DFT results

Calculations on Cu6Sr2P5 (I4/mmm, no. 139) with r²SCAN yield a formation energy of -0.53 eV per atom.

Calculations on the point defect N_S in CdCu2SiSe2S2 (C2, no. 5) with r²SCAN with HSE06 band edges (remark: further charges may be stable) yield a zero phonon line (electron capture at charge 0) of 1.29 eV, a relaxation energy (electron capture at charge 0) of 0.16 eV, a mean phonon energy (electron capture at charge 0) of 41 meV, a classical barrier to nonradiative capture (electron capture at charge 0) of 1.96 eV, an emission peak if radiative (electron capture at charge 0) of 1.13 eV and an emission width at 300 K (electron capture at charge 0) of 0.24 eV.

With r²SCAN with HSE06 band edges, we obtain for the point defect V_In in bixbyite indium oxide (24d site (0.28, 0, 0.25), growth conditions most favorable to the defect) (remark: further charges may be stable) a formation energy with Fermi level at valence band top (charge +3) of 3.41 eV, a formation energy with Fermi level at valence band top (charge +2) of 3.47 eV, a formation energy with Fermi level at valence band top (charge +1) of 4.46 eV, a formation energy with Fermi level at valence band top (charge 0) of 5.68 eV, a formation energy with Fermi level at valence band top (charge -1) of 7.63 eV and a formation energy with Fermi level at valence band top (charge -2) of 9.68 eV.

Calculations on the point defect H_i in Cu3La3Sb4 (I-43d, no. 220) (optimal growth conditions for forming the defect) with r²SCAN with HSE06 band edges yield a formation energy with Fermi level in mid gap of 1.27 eV.

Calculations on a nearest-neighbor Sb_Ge–Al_Ge pair in argutite (germanium dioxide) with r²SCAN yield a lowest energy found relative to the nearest pair (charge 0, 4.41 Å apart) of 0.22 eV.

Calculations on Sn on Pb's site in PbSnTe2 (R3m) (in the growth that favours it most) with r²SCAN+rVV10 with HSE06 band edges (remark: further charges may be stable) yield a formation energy with Fermi level at valence band top (charge 0) of 0.02 eV.

Calculations on a random alloy of Al3.5Ir0.5C3 (R-3m) with r²SCAN yield a formation energy of -0.01 eV per atom.

Calculations on the (001) surface of Rb2Pb4O7 (P-1) (ending in 2 O over Pb2O, from the bulk band edges) with HSE yield an ionization potential of 5.67 eV.

With r²SCAN, we obtain for tetragonal tungsten disilicide (I4/mmm, no. 139) a nearest neighbours (Si–Si) of 2.58 Å and a nearest neighbours (W–Si) of 2.61 Å.

With r²SCAN with HSE06 band edges, we obtain for the point defect N_O in Sr6YAlB6O18 (R-3, no. 148) (Wyckoff position 18f (0.03, 0.87, 0.15), at the chemical potential limit most favorable to the defect) a formation energy with Fermi level in mid gap of 1.91 eV.

Calculations on the (010) surface of MnMoAs2 (Pmn21, no. 31) (outermost layer As, subsurface MoMn) with r²SCAN yield a surface energy of 1.31 J/m².

Calculations on the (111) surface of GdTe (Fm-3m) (ending in half a plane of Te over Gd) with r²SCAN+rVV10 yield a surface energy of 1.01 J/m².

Calculations on the (110) surface of beta-calcium (outermost layer Ca, subsurface Ca) with r²SCAN yield a surface energy of 0.50 J/m².

With r²SCAN with HSE06 band edges, we obtain for the point defect Mn_Ta in TaBi3O7 (P-1, no. 2) (1b site (0, 0, 0.5)) (remark: further charges may be stable) an emission width at 300 K (hole capture at charge -2) of 0.64 eV.

Calculations on a nearest-neighbor Si_N–P_Si pair in β-silicon nitride with HSE (remark: P_Si–Si_N(-2) can rearrange into a lower defect; P_Si–Si_N can rearrange into a lower defect) yield a binding energy (positive if they attract) (P_Si(-1) + Si_N(-1) → P_Si–Si_N(-2)) of 3.42 eV.

With r²SCAN, we obtain for a random alloy of SrZr0.625Hf0.375O3 (I4/mcm, no. 140) (remark: The cell didn't keep the structure that is given, since the atoms of one kind of site moved 0.36 Å together, so its values are those of a distorted form) a mixing energy of -4.3 meV/atom, an interaction parameter of -0.091 eV per shared site, a density of 6.23 g/cm³ and a volume above Vegard's law of 0.0 %.

Calculations on the point defect V_O in Sr3B6O11F2 (P21, no. 4) (2a (0.31, 0.02, 0.69), allowed μi giving the lowest defect ΔHf) with r²SCAN with HSE06 band edges (remark: further charges may be stable) yield a formation energy with Fermi level in mid gap of 1.77 eV.

With r²SCAN+rVV10, we obtain for the (001) surface of Ba5Cd2Sb4O2 (C2/m) (ending in Ba over O, from the bulk band edges) an electron affinity of 1.91 eV.

With r²SCAN on a learned potential's paths, we obtain for vanadium vacancy migration in V6Si5 (Ibam, no. 72) (path: the easiest) a migration barrier of 2.42 eV.

With DD-RSH-CAM, we obtain for the point defect Y_Mg in spinel MgY2S4 (remark: further charges may be stable) a transition level above valence band (+1/0) of 3.41 eV and a transition level below conduction band (+1/0) of 0.04 eV.

Calculations on the point defect Mg_Ag in MgAg2SiS4 (I-4, no. 82) (2a (0, 0, 0), allowed μi giving the lowest defect ΔHf) with r²SCAN with HSE06 band edges yield a formation energy with Fermi level at valence band top (charge +1) of -0.66 eV, a formation energy with Fermi level at valence band top (charge 0) of 2.21 eV and a formation energy with Fermi level at valence band top (charge -1) of 5.47 eV.

Calculations on the neutral point defect V_Cu in PdCuP2O7 (C2/c, no. 15) (Cu-rich growth conditions) with r²SCAN yield a unrelaxed formation energy of 4.86 eV and a change of net moment of 1 μB.

With r²SCAN, we obtain for Fe4ZrP2 (P42/mnm, no. 136) a volume of 12.8 Å³ per atom.

With r²SCAN+rVV10, we obtain for the (110) surface of C8H6Br2CdN4 (Cmcm, no. 63) (outermost layer 2 Br (out of CNBr2), subsurface Cd, from the bulk band edges) an ionization potential of 7.68 eV.